Simulation summary

La3GaI3 (I4132)
functional: r²SCAN+rVV10
elastic constant C11: 79.7 GPa
elastic constant C12: 8.3 GPa
elastic constant C44: 11.3 GPa

monoclinic HfVSi₂O₇ (C2)
functional: r²SCAN+U
elastic constant C46: 19.7 GPa

monoclinic ThZr₂F₁₂ (C2/m)
functional: r2SCAN
elastic constant C11: 190 GPa
elastic constant C12: 88.6 GPa
elastic constant C13: 56.0 GPa
elastic constant C22: 150 GPa
elastic constant C23: 72.1 GPa
elastic constant C33: 194 GPa

triclinic Co₃(SeO₃)₃·H₂O (P-1)
functional: r²SCAN+U
elastic constant C11: 101 GPa
elastic constant C12: 28.6 GPa
elastic constant C13: 28.1 GPa
elastic constant C22: 57.1 GPa
elastic constant C23: 27.2 GPa
elastic constant C33: 68.7 GPa

orthorhombic Tl₂Ca₃O₆ (Pbam)
functional: r2SCAN
elastic constant C11: 194 GPa
elastic constant C12: 81.6 GPa
elastic constant C13: 66.8 GPa
elastic constant C22: 169 GPa
elastic constant C23: 66.7 GPa
elastic constant C33: 220 GPa

monoclinic Ga₅Al₇ (C2/m)
functional: r2SCAN
elastic constant C11: 112 GPa
elastic constant C12: 62.8 GPa
elastic constant C13: 61.1 GPa
elastic constant C22: 112 GPa
elastic constant C23: 53.7 GPa
elastic constant C33: 108 GPa

triclinic CaAuF₅ (P-1)
functional: r2SCAN
elastic constant C44: 22.3 GPa
elastic constant C55: 14.1 GPa
elastic constant C66: 4.6 GPa
elastic constant C14: 6.0 GPa
elastic constant C15: -3.5 GPa
elastic constant C16: 0.5 GPa

rhombohedral RhPt₃Al₄ (R3)
functional: r2SCAN
elastic constant C11: 300 GPa
elastic constant C12: 152 GPa
elastic constant C13: 155 GPa
elastic constant C33: 289 GPa
elastic constant C44: 69.8 GPa
elastic constant C14: -2.1 GPa

CsHSi2O5 (Pnma)
functional: r2SCAN
elastic constant C44: 10.8 GPa
elastic constant C55: 7.6 GPa
elastic constant C66: 21.8 GPa

Sr2NiRuIn4 (Amm2)
functional: r2SCAN
elastic constant C44: 27.7 GPa
elastic constant C55: 28.8 GPa
elastic constant C66: 51.7 GPa

Na₂ZnAlF₇ weberite
functional: r2SCAN
elastic constant C44: 45.2 GPa
elastic constant C55: 29.2 GPa
elastic constant C66: 42.0 GPa

rhombohedral LiTbSe₂ (R-3m)
functional: r2SCAN
elastic constant C11: 100 GPa
elastic constant C12: 27.5 GPa
elastic constant C13: 20.4 GPa
elastic constant C33: 68.4 GPa
elastic constant C44: 18.6 GPa
elastic constant C14: -3.5 GPa